DFT results

Within r²SCAN+rVV10, a freestanding anatase (I41/amd) TiO2 (101) slab with 6 cation layers (unpassivated slab, 2×1 in-plane supercell, 1 Y in place of Ti and 1 H interstitial per 39 Å², dopants in the second cation plane) (remark: this method missed its lab check) is found to have an energy change on moving Y from the middle of the film to this layer (negative if favorable) of -0.101 eV per Y.
Within r²SCAN+rVV10, the reaction La-O + CH3OH → La-OCH3 + H-O of one molecule with one La-O bond in amorphous La2O3 (at one 2.36 Å bond picked for a low transition state, with the attacked La bonded to 6 O, and the leaving O to 4 La at angles of 98°, 102° and 103° to the bond, in the product) (remark: a learned potential made the glass; other bonds change too; the molecule falls apart with no barrier; the attacked bond doesn't fully break) is found to have a Bader charge on the attacked La atom of 2.11 e, an atoms-in-molecules (AIM) net charge of the leaving oxygen of -1.36 e, a net Bader charge on the reacting molecule's O of -1.26 e and an atoms-in-molecules (AIM) net charge of the transferred hydrogen of 0.58 e.